{"compound": "rhombohedral lithium manganese iron oxide (Li₄Mn₃FeO₈)", "space_group": "R3̄m, No. 166", "method": "r²SCAN+U", "heat of formation [eV per atom]": -2.05}
{"compound": "orthorhombic cesium cerium selenide (Cs₂Ce₂Se₅)", "space_group": "Cmce, No. 64", "method": "r²SCAN+rVV10", "heat of formation [eV per atom]": -1.78}
{"compound": "half-Heusler PtSnU", "method": "r²SCAN", "heat of formation [eV per atom]": -0.77}
{"compound": "monoclinic sodium calcium neptunium selenide (Na₂CaNpSe₄)", "space_group": "P2/m, No. 10", "method": "r²SCAN+rVV10", "heat of formation [eV per atom]": -1.75}
{"compound": "rhombohedral Ba₃Pd₈In intermetallic", "space_group": "R3m, No. 160", "method": "r²SCAN", "heat of formation [eV per atom]": -0.56}
{"compound": "rhombohedral sodium silver actinium chloride (Na₂AgAcCl₆)", "space_group": "R3, No. 146", "method": "r²SCAN+rVV10", "heat of formation [eV per atom]": -2.08}
{"compound": "MgGaAlO4", "space_group": "P4122", "method": "r²SCAN", "heat of formation [eV per atom]": -2.78}
{"compound": "Y6BiAs3P2", "space_group": "C2/m", "method": "r²SCAN+rVV10", "heat of formation [eV per atom]": -1.69}